{"formula": "amorphous form of InGaZnO4", "case": "O atom (bonded to 2 In and 1 Ga; 3.79 Å from the defect) at an O vacancy holding two H (charge +2; as one H on metal and a hydroxyl; the missing O was bonded to 3 In; nearest metals In at 2.0 Å, In at 2.1 Å, In at 2.3 Å, Zn at 3.1 Å and In at 3.2 Å)", "xc": "r2SCAN", "remark": "not checked against measurements; a learned potential made the glass; without the cell's charged background, about 0.2 eV higher per unit of positive charge; with the core hole its sign may differ", "O 1s binding energy shift without final-state effects, relative to the O average in the defect-free film [eV]": -0.36, "initial-state O 1s core-level shift (CLS) from the same atom's binding energy in the pristine structure [eV]": 0.03}